| Formula | Space group | Theory | Bulk modulus B0 [GPa] |
|---|---|---|---|
| AgNi3La4 | Pmm2, No. 25 | r2SCAN meta-GGA | 54 |